## SbTl₃ in No. 225
r2SCAN meta-GGA results
enthalpy of formation: 0.01 eV per atom

## O₆SnTiZn₂ in No. 146
r2SCAN+rVV10 results
calculated band gap: 3.14 eV

## FO₂RbSe in No. 40
r2SCAN meta-GGA results
enthalpy of formation: -1.65 eV per atom

## monoclinic LiO₂Y
HSE06 hybrid DFT results
enthalpy of formation: -3.03 eV per atom

## AcGeHMg in No. 187
r2SCAN with spin-orbit coupling results
r2SCAN spin splitting at the valence band maximum: 0.000 meV
r2SCAN Rashba coefficient αR at the valence band maximum: 0.00 eV Å
CB-edge spin splitting Δc from r2SCAN: 0.000 meV
Rashba parameter at the conduction band minimum (r2SCAN): 0.00 eV Å
r2SCAN VBM valley splitting: 0.000 meV

## IIn in No. 63
r2SCAN+rVV10 results
density ρ: 5.58 g/cm³
cohesive energy (E_coh): 2.57 eV per atom
measured: density = 5.32 g/cm³ (orthorhombic, 298 K), cohesive energy = 2.35 eV per atom

## SnNb2CCl2 in P-3m1
r2SCAN+rVV10 results
density ρ: 5.60 g/cm³
cohesive energy (E_coh): 5.53 eV per atom
N(EF): 0.369 per eV per atom

## GeSbTe₃Tl in No. 156
r2SCAN+rVV10 results
volume: 31.0 A^3/atom